Calculated properties

Ti4Nb2C3N3 (Pm), W at the Ti position (site 4 of 4), 25% W / DFT (PBEsol) / lattice parameter a: 5.289 Å / lattice parameter b: 3.049 Å / c-axis lattice parameter: 7.502 Å / avg. dopant–NN distance (6 neighbors): 2.156 Å / lattice volume change on a per-atom basis: 0.629 %